Computed values

formula & symmetry & case & theory & remark & result \\
\hline
otherwise H-covered Si(001)-2×1 with rebonded SB steps & - & reaction NH3(g) → NH2* + H* (dissociative adsorption) at the two atoms of the upper terrace's last dimer (bare Si and bare Si), 4.73 nm² cell & RPBE//r²SCAN+rVV10 & r2SCAN+rVV10 missed its lab check on barriers & activation energy with respect to the adsorbed reactant 0.71 eV; transition state energy with respect to the isolated reactants -0.13 eV; reverse reaction barrier 1.69 eV \\
aqueous cleavage of the Si-Si bond of SiF-Si at a corner of a ten-atom cage cut from silicon and capped with H, as on a (111) face (a cluster model of silicon) by water & - & neat H₂O, associative path, 3 added explicit H₂O & ωB97M-V/C-PCM//B3LYP-D4 & this method missed its lab check; a lower path may exist & ΔG‡(25 °C, largest rise from reactants or any earlier minimum) 113.0 kJ/mol; log10 k (Eyring, per bond, k in s⁻¹, 25 °C, pure water) -7.0 \\
c-boron nitride & - & Cu interstitial, N_defect = 1e20 cm^-3, charge state -1, free-carrier scattering omitted & r²SCAN + T-matrix and Boltzmann transport & this method missed its lab check on dopants that give free carriers; the defect's scattering is probably a little low & average phonon-defect scattering rate at 3 THz due to force-constant changes only 0.44 ns⁻¹; average phonon-defect scattering rate at 4 THz due to force-constant changes only 1.5 ns⁻¹; average phonon-defect scattering rate at 6 THz due to force-constant changes only 11 ns⁻¹; average phonon-defect scattering rate at 8 THz due to force-constant changes only 69 ns⁻¹; average phonon-defect scattering rate at 12 THz due to force-constant changes only 210 ns⁻¹; average phonon-defect scattering rate at 16 THz due to force-constant changes only 190 ns⁻¹ \\
the gas-phase reaction AlMe2(NMe2) → AlHMe2 + MeN=CH2 & - & - & CCSD(T)//PBE0-D3(BJ) & not checked against measurements; the saddle lies below the separated products & one-step enthalpy of the transition state relative to the reactants at 298 K 165.2 kJ/mol \\
Al-terminated L12 Al3Sc(211) with a flat, clean surface & - & primitive surface unit cell & r2SCAN & - & first-to-second-layer spacing relaxation, Δd_12 (contraction negative) -15.7 % \\
Ir & Fm-3m & free-standing 0.44 nm thick (111) film, 2 atomic layers & r2SCAN & - & relaxed interlayer distance between layers 1 and 2 from the top 2.133 angstrom \\
gaseous AlMeF2 & - & name: difluoro(methyl)aluminium & r²SCAN-D4//ωB97X-D3(BJ) & this method's mean absolute error is over its lab check's limit & first vertical ionization energy 11.59 eV \\
C (carbon) & No. 227 & substitutional Cu atom, charge q = 0, 2S = 3, n_def = 1×10²⁰ cm⁻³, T = 300 K, BTE-RTA & r²SCAN + T-matrix and Boltzmann transport & this method missed its lab check; leaves out scattering by the defect's spin or reorientation & phonon frequency at 50% thermal conductivity accumulation 10 THz; phonon MFP at 50% thermal conductivity accumulation 220 nm \\